Formula & Symmetry & Theory & Result \\
\hline
titanite-type CaGe2O5 & C2/c & r2SCAN+D3(BJ) & lowest optical phonon at the zone centre (negative if imaginary) 80.68 cm⁻¹; mean electronic relative permittivity 3.534; long-wavelength refractive index (mean over directions) 1.880 \\
ordered SnS$_{0.25}$Te$_{0.75}$ & R$\bar{3}$m & PET-OMAD-S (machine-learned potential) & lowest optical phonon at the zone centre (negative if imaginary) 25.31 cm⁻¹ \\
Mg2ZnN2 & C2/m & SevenNet-l3i5 (machine-learned potential) & lowest optical phonon at the zone centre (negative if imaginary) 96.37 cm⁻¹ \\
AgO$_2$Sr & P4/mmm & DFT (LDA) & lowest optical phonon at the zone centre (negative if imaginary) 97.69 cm⁻¹ \\